DFT results

gaseous V(OMe)4⁻, triplet, anion of: tetramethoxovanadium by r2SCAN-D4//ωB97X-D3(BJ) (remark: the singlet is spin-contaminated, so the true gap is probably about twice this) → electronic energy of the singlet relative to the triplet 0.64 eV
gaseous IrCp(OH2), name: aqua(cyclopentadienyl)iridium by ωB97M-V//ωB97X-D3(BJ) (remark: a ground state's spin is unsure) → electronic energy of the singlet relative to the triplet 0.27 eV